Simulation summary

Ga3BP4 (space group P-4m2) (under biaxial strain of +1.5% in the (001) plane) was studied in rSCAN, where its volume per atom equals 18.2 Å³ per atom.